Calculated properties

monoclinic Hg<sub>3</sub>Zn<sub>3</sub>SeTe<sub>5</sub> (Pm, #6), Li<sub>Hg</sub> center (site 2 of 3), 1-in-6 replacement / SevenNet-l3i5 (machine-learned potential) / energy of substitution -1.19 eV
hexagonal KYO<sub>2</sub>(11-20) (P6<sub>3</sub>/mmc, #194), 8.6 Å thick film / r2SCAN / calculated direct band gap 2.465 eV
hexagonal LaAuSi (P6<sub>3</sub>mc, #186), neutral Au<sub>Si</sub> center, 24-atom cell, chemical potentials of the pure elements / optB88-vdW (remark: doubtful: it includes the strain energy of another functional's geometry) / defect formation energy 0.69 eV
CsScCdBr6 (P312), S substituting for Br, 1 in 18 / HSE06 / unit-cell parameter a 7.082 Å / lattice constant c 8.204 Å / average distance from the impurity site to the 2 nearest atoms 2.579 Å / lattice volume change on a per-atom basis -0.437 %
tetragonal CaTaPd<sub>6</sub> (P4/mmm, #123) / HSE06 (remark: doubtful) / mean density of states in a window of roughly ±0.4 eV centred on E<sub>F</sub> 0.161 states/eV per atom
cubic Ba<sub>6</sub>Sr<sub>2</sub>Pd (Fm-3m, #225), neutral Sr<sub>Ba</sub> center, 36-atom cell, chemical potentials of the pure elements / vdW-DF3-opt1 (remark: doubtful: it includes the strain energy of another functional's geometry) / defect formation energy 0.03 eV
Rh2Cu5 (P-1), neutral Rh vacancy, 28-atom cell, Cu-rich / optPBE-vdW (remark: doubtful: it includes the strain energy of another functional's geometry) / defect formation energy 0.71 eV
cubic ordered Mg<sub>0.5</sub>Zn<sub>0.5</sub>Ag (Fm-3m, #225), Pb<sub>Mg</sub> center, 1-in-8 replacement / PBEsol / mean density of states in a window of roughly ±0.4 eV centred on E<sub>F</sub> 0.259 states/eV per atom
Y4CSeS2 (P2/m), I substituting for S (site 2 of 2), 1 in 8 / HSE06 / energy of substitution 2.17 eV
Mg2PbMnO6 (R3) / HLE16 / largest local spin magnetic moment μ<sub>spin</sub> 3.459 μB
tetragonal Ca<sub>4</sub>Ir<sub>4</sub>Ga<sub>2</sub>SiGe (I4mm, #107) / HSE12 / cell volume per atom 20.6 Å3/atom
rhombohedral Al<sub>4</sub>C<sub>3</sub>, Na<sub>Al</sub> center (1-fold site), 6.25% Na doping / r2SCAN / unit-cell parameter a 3.355 Å / lattice constant c 25.26 Å / ⟨d<sub>NN</sub>⟩ at the dopant site 2.154 Å / lattice volume change on a per-atom basis 2.319 %
defect chalcopyrite MnGa<sub>2</sub>S<sub>4</sub>, Pb<sub>Ga</sub> center (site 1 of 2), 1-in-10 replacement / LDA / net spin magnetisation per cell 24 μB / largest local spin magnetic moment μ<sub>spin</sub> 4.083 μB
trigonal HgGaTeI (P3m1, #156) / HSE06+D3(BJ) / cell volume per atom 31.6 Å3/atom
tetragonal AgCuHgGeSe<sub>4</sub> (I-4, #82), Cd<sub>Hg</sub> center, 1-in-4 replacement / HSE12 / calculated largest E<sub>g</sub> near the Fermi energy 0.779 eV / calculated ε(lowest unoccupied) − ε(highest occupied) 0.779 eV
SrMgPdSi2 (I-4m2), (100) surface, 4.2 Å film / HSE06 (remark: doubtful) / mean density of states in a window of roughly ±0.2 eV centred on E<sub>F</sub> 0.459 states/eV per atom
cubic V<sub>7</sub>Ni (Im-3m, #229), neutral Vac<sub>V</sub> center (next to 2 Ni and 6 V), 32 atoms/cell / r2SCAN / mean outward relaxation of the nearest neighbours around the defect -0.058 Å / largest host-atom relaxation distance 0.079 Å
BaAgSi (Immm) / OFR2 (remark: doubtful: it includes the strain energy of another functional's geometry) / E<sub>form</sub> -0.36 eV/atom
ordered Hf<sub>0.5</sub>Zr<sub>0.5</sub>S<sub>2</sub>, neutral V<sub>Hf</sub> center in a sheet, 24 atoms/cell / PBEsol / E<sub>vac</sub> − E<sub>VBM</sub> 6.29 eV
orthorhombic Ag<sub>2</sub>H<sub>2</sub>F<sub>5</sub>(100) (Immm, #71), 3.5 Å thick film / HSE06 (remark: doubtful: it includes the strain energy of another functional's geometry) / surface formation energy 0.20 J m-2
BiSbSeTe2 (R-3m), sheet, 1 layer / PBEsol+D3 (remark: doubtful) / electron affinity 4.49 eV
scheelite CaWO<sub>4</sub>, Sn<sub>Ca</sub> center, 1-in-8 replacement / HISS / calculated largest E<sub>g</sub> near the Fermi energy 4.567 eV / calculated ε(lowest unoccupied) − ε(highest occupied) 4.567 eV
tetragonal Ti<sub>3</sub>Ru (P4/mmm, #123), Ta<sub>Ti</sub> center (14-fold site), 1-in-24 replacement / r2SCAN / energy of substitution -0.05 eV
rhombohedral ScFe<sub>6</sub>Ge<sub>4</sub>(0001) (R-3m, #166), 6.5 Å thick film / r2SCAN (remark: not the ground state) / mean nearest-neighbour (NN) spacing 2.578 Å / separation of the film's two opposite outermost atomic planes 5.518 Å / shortest interatomic distance d<sub>min</sub> 2.541 Å